LAK on r2SCAN geometries run on In-Ga-O in the amorphous phase (In:Ga at. ratio 1:2), O atom (bonded to 3 Ga; to 4 Ga without the defect; 1.59 Å from the defect) at an O vacancy (charge 0; the missing O was bonded to 1 In and 2 Ga; nearest metals Ga at 1.7 Å, In at 1.8 Å, Ga at 2.4 Å, Ga at 3.4 Å and Ga at 3.4 Å) (remark: such values missed their lab check; a learned potential made the glass; it may ionize in a larger cell) finished: quadrupole coupling C_Q of ¹⁷O = 5.21 MHz
r²SCAN run on amorphous Ga2O3 (a-Ga2O3), 18 O atoms (those within 4 Å of the defect) at an O vacancy with one H 3.0 Å away (charge -1; as H on metal; the missing O was bonded to 3 Ga; the metals nearest to the vacant site are Ga at 1.0 Å, Ga at 1.8 Å, Ga at 2.5 Å, Ga at 3.0 Å and Ga at 3.2 Å) (remark: not checked against measurements; a learned potential made the glass; metals trap two of the electrons; includes a lasting rearrangement of the glass; without the cell's charged background, about 0.2 eV higher per unit of positive charge) finished: mean initial-state O 1s binding-energy shift (relative to the same atoms without the defect) = -0.19 eV
rev-vdW-DF2 run on the reaction SiCl2F2* → SiClF2* + Cl* on Ni/Si-terminated NiSi(010) (axes b < a < c) (remark: this method missed its lab check) finished: activation barrier from the adsorbed reactant = 0.42 eV, energy of the transition state relative to the gas-phase reactant = 0.10 eV
G0W0@ωB97X-D3(BJ)//ωB97X-D3(BJ) run on gaseous MoCp2Me, name: bis(cyclopentadienyl)(methyl)molybdenum (remark: not checked against measurements) finished: binding energy of occupied level 7 (counted from the highest, with levels of like energy grouped) = 9.6 eV, binding energy of occupied level 8 (counted from the highest, with levels of like energy grouped) = 9.8 eV, binding energy of occupied level 9 (counted from the highest, with levels of like energy grouped) = 12.2 eV, binding energy of occupied level 10 (counted from the highest, with levels of like energy grouped) = 12.6 eV, binding energy of occupied level 11 (counted from the highest, with levels of like energy grouped) = 12.7 eV, binding energy of occupied level 12 (counted from the highest, with levels of like energy grouped) = 13.1 eV
HISS run on AlN (aluminum nitride), Mn_Al, total magnetic moment 4 μB for q = 0 and 5 μB for q = -1 (remark: such values missed their lab check) finished: vertical emission energy if radiative (electron capture at charge 0) = 3.17 eV, vertical photoionization energy (electron release from charge -1) = 5.01 eV, vertical emission energy if radiative (hole capture at charge -1) = 1.61 eV, vertical photoionization energy (hole release from charge 0) = 3.45 eV
PBEsol run on anatase TiO2 with 1 Bi for Ti and 1 Ta for Ti in 16 formula units, lowest arrangement found, stress-free, space group P1, the ideal anatase cell's axes a ≤ b, single domain at 0 K and fixed strain (remark: the same calculation in r2SCAN+rVV10 missed its lab check; the cell is polar, so this may be a frozen ferroelectric's response) finished: permittivity between fields of ±1 MV/cm (along b) = 63.1, polarization induced by 1 MV/cm (along b, in the stiffer sense) = 5.19 μC/cm², energy density stored at 1 MV/cm (along b, in the stiffer sense) = 2.57 J/cm³, polarization induced by 1 MV/cm (along b, in the softer sense) = 5.81 μC/cm², energy density stored at 1 MV/cm (along b, in the softer sense) = 3.07 J/cm³
HSE06-D3(BJ)//r2SCAN+rVV10 run on Ge(100)-(2×1), with one H on each dimer atom, etch step (*Ge)2(*GeH)Ge• + FNO(g) → (*Ge)2(*GeH)GeF + NO(g) (the dangling bond taking F from FNO), 1.28 nm² cell (remark: this method missed its lab check on barriers; no saddle was found; semilocal DFT tends to lower or remove radicals' barriers; the barrier from the intact adsorbed state is unknown) finished: overall barrier (largest rise from any state to a later one, desorption included) = 0.17 eV
transition-state theory on rev-vdW-DF2//r2SCAN+rVV10 run on fluorinated α-Al2O3(0001) with 10.2×10¹⁴ F/cm², ligand transfer F* + SiHCl(CH3)2 → H* + SiFCl(CH3)2, which hands H to a top Al atom (originally bonded to 2 O and 2 F), lateral cell area of 1.37 nm² (remark: r2SCAN+rVV10 missed its lab check on barriers; the starting site has a lower form) finished: log10 of the rate of crossing the barrier in s⁻¹ (from the gas at 1 Torr, per free site, 150 °C) = -4.6, log10 of the rate of crossing the barrier in s⁻¹ (from the gas at 1 Torr, per free site, 250 °C) = -3.7, log10 of the rate of crossing the barrier in s⁻¹ (from the gas at 1 Torr, per free site, 350 °C) = -3.0, log10 of the rate constant of crossing the barrier in s⁻¹ (from the adsorbed state, 150 °C) = 3.3, log10 of the rate constant of crossing the barrier in s⁻¹ (from the adsorbed state, 250 °C) = 4.9, log10 of the rate constant of crossing the barrier in s⁻¹ (from the adsorbed state, 350 °C) = 5.9